Formula	Case	Theory	Remark	Segregation energy at the most stable site, relative to a substitutional site in bulk Ru (negative = favorable segregation) [eV]
Cu at the (20-21)[1-210] symmetric tilt grain boundary of hcp Ru	1 solute atom per 0.72 nm²	RPBE	the same calculation in r2SCAN missed its lab check	-0.56